Simulation summary

- CaIn2TiO6 (R3), at 3 GPa: DFT-PBEsol (remark: without LO-TO splitting) top optical phonon 645 cm⁻¹
- tetragonal CuNi2Hf (I4/mmm, tetragonal): MACE-MPA-0 (machine-learned potential) (remark: without LO-TO splitting) top optical phonon 199 cm⁻¹